{"formula": "trigonal CuGaS₂", "sg": "P3m1", "xc": "MACE-MPA-0 (machine-learned potential)", "lowest optical phonon frequency at Γ (imaginary shown as negative) [1/cm]": 67.00}
{"formula": "orthorhombic ordered Si₀.₅Ge₀.₅", "sg": "Ama2", "case": "uniaxially strained by +2% along [010]", "xc": "MACE-MPA-0 (machine-learned potential)", "lowest optical phonon frequency at Γ (imaginary shown as negative) [1/cm]": 82.78}